A neutral Zr-on-Ba antisite in Ba2ZrSnO6 (space group I4/m) (30-atom cell, from the pure elements) was studied in MACE-MPA-0 (machine-learned potential), where its formation energy equals 1.76 eV.

Within DFT-PBE, a neutral interstitial Cu atom in zinc-blende indium(III) arsenide (space group F$\bar{4}$3m, no. 216) (32-atom cell) is found to have a largest shift of a host atom of 0.097 Å.